Calculated properties

Task: estimate the r2SCAN result for the B-doped (20-21)[1-210] symmetric tilt GB in hcp Ru (one segregated atom for every 0.72 nm² of boundary) (remark: not checked against measurements; the host has moments that may be an artifact).
Answer: ΔE<sub>FS</sub>, interstitial solute from bulk Ru to the cleaved surface, solute not relocated after cleavage (negative if bound) -1.33 eV